## Ni7InAs2 (space group I4/mmm, no. 139)
DFT (r2SCAN) results
shortest Ni–As bond length: 2.30 Å
shortest Ni–In bond length: 2.63 Å
Ni–Ni nearest-neighbor distance: 2.63 Å

## ordered Ba0.5Sr1.5NH (space group Cm, no. 8)
DFT (r2SCAN) results
per-atom electron population of the occupied Ba(5p) states: 5.9
band center ε_5p − E_VBM of occupied Ba states: -12.23 eV
per-atom electron population of the occupied N(2p) states: 4.8
band center ε_2p − E_VBM of occupied N states: -0.38 eV
per-atom electron population of the occupied H(1s) states: 1.6
band center ε_1s − E_VBM of occupied H states: -2.94 eV